Simulation summary

GGA-PBE predicts that trigonal Cr2WMoN4 in P3m1 (remark: doubtful) has a density of states N(E) averaged over approximately E_F ± 0.4 eV of 0.591 states/eV per atom.
GGA-PBE gives AgIn in P4/mmm (+1.2% biaxial strain in the (001) plane) a density of states N(E) averaged over approximately E_F ± 0.2 eV of 0.364 states/eV per atom, an average v_F of 11.76 10⁵ m/s, a strain energy per atom of 1.662 meV/atom and an avg. in-plane stress (+ = tension) of 0.754 GPa.
GGA-PBEsol predicts that monoclinic Al6N5P in Cm has a cell volume per atom of 12 Å^3/atom.
GFN1-xTB (tight binding) gives hexagonal ordered W0.25Mo0.75S2 in P-6m2 (remark: doubtful: it relaxed to a cell whose proportions differ from the given one's by over 8%) a cell volume per atom of 18 Å^3/atom.
GGA-PBEsol gives orthorhombic Fe3Co2Ni in Cmmm (-3% [100] uniaxial strain) a unit-cell edge length a of 3.681 Å, a unit-cell parameter b of 11.21 Å, a length of lattice vector c of 3.159 Å, a mass per unit volume of 8.768 g/cm3, an average nearest-neighbor distance ⟨d_NN⟩ of 2.425 Å and a minimum first-shell distance around Fe of 2.424 Å.
PET-OMat-S (machine-learned potential) predicts that CrTiMoN3 in P3m1 has a C44 of 112.6 GPa, an isotropic Poisson ratio (VRH) of 0.341, a polycrystalline P-wave velocity of 7.337 km/s, an isotropic aggregate V_S of 3.602 km/s and a Debye temperature (elastic) of 568.8 K.
GGA-PBEsol predicts that RuNbO4 in Cmmm has a total magnetic moment per atom of 0.1 μ_B/atom.
GGA-PBEsol predicts that tetragonal Sr2TiNbO6 in P4/mmm has an E_f of -3.1 eV atom⁻¹.
WC predicts that monoclinic NiAuAg6In4 in Cm (remark: doubtful: it includes the strain energy of another functional's geometry) has an E_f of -0.1 eV atom⁻¹.
PET-MAD-S 1.6 (machine-learned potential) predicts that monoclinic Ge9Si2C5 in Pm (at p = 12 GPa) has a cell volume per atom of 14 Å^3/atom.
GGA-PBEsol predicts that pyrochlore Y2Mn2O7 ((001) biaxial strain, ε = -0.75%) (remark: doubtful) has a directional harmonic mean hole mass ⟨1/m_h*⟩⁻¹ of 1.913 m_0.
PET-MAD-S 1.6 (machine-learned potential) predicts that tetragonal Cs2SnGeCl6 in P4/mmm has a lowest optical phonon frequency at Γ (imaginary shown as negative) of -163.2 cm^-1.
r²SCAN+rVV10 gives In2GaAs2Sb in P3m1 a density of states N(E) averaged over approximately E_F ± 0.2 eV of 0.047 states/eV per atom.
r²SCAN predicts that cubic Ba2TiMoO6 in Fm-3m (at the lattice parameters of Pb2TiMoO6) has a density of states N(E) averaged over approximately E_F ± 0.2 eV of 0.339 states/eV per atom.
GGA-PBEsol gives Zr4CN3 in Cmmm (+2% uniaxial strain along [001]) a density of states N(E) averaged over approximately E_F ± 0.2 eV of 0.294 states/eV per atom.
SCAN gives Sn2SiGeO8 in Imm2 (remark: doubtful: it includes the strain energy of another functional's geometry) an E_f of -2.1 eV atom⁻¹.
GGA-PBEsol predicts that Ge3Si7 in R3m (+0.8% biaxial strain in the (010) plane) has a length of lattice vector c of 48.08 Å, a mass per unit volume of 3.253 g/cm3, an average nearest-neighbor distance ⟨d_NN⟩ of 2.384 Å, a minimum first-shell distance around Si of 2.364 Å, a maximum distance from Si to its first-shell neighbors of 2.425 Å and an ε_⊥ (normal to the (010) plane) of -0.394 %.
GGA-PBEsol gives monoclinic Hg2P3Cl in C2/c (+1.6% strain along [100], no Poisson relaxation) a strain energy per atom of 1.549 meV/atom and an applied uniaxial stress (σ > 0 for tension) of 1.489 GPa.
GGA-PBE gives NaLaHf2O6 in Pmm2 (remark: doubtful) a directional harmonic mean hole mass ⟨1/m_h*⟩⁻¹ of 1.609 m_0.
GGA-PBEsol predicts that Na2Sb2TeSe3 in Pm (-3% biaxial strain in the (001) plane) has a unit-cell edge length a of 6.978 Å, a unit-cell parameter b of 4.035 Å, a length of lattice vector c of 7.699 Å, a mass per unit volume of 5.257 g/cm3, an average nearest-neighbor distance ⟨d_NN⟩ of 2.880 Å and a minimum first-shell distance around Na of 2.905 Å.
GGA-PBEsol predicts that CdZnO2 in R3m (remark: without LO-TO splitting) has a top zone-centre optical mode of 559 cm^-1.
GGA-PBE predicts that Mg2Cu3Zn in R-3m has a lowest optical phonon frequency at Γ (imaginary shown as negative) of 88.97 cm^-1.
GGA-PBE gives trigonal Zr3WMo2N6 in P3m1 (at p = 20 GPa) a cell volume per atom of 11 Å^3/atom.
DFT-LDA gives tetragonal ZrNbO4 in P-4m2 an E_f of -3.3 eV atom⁻¹.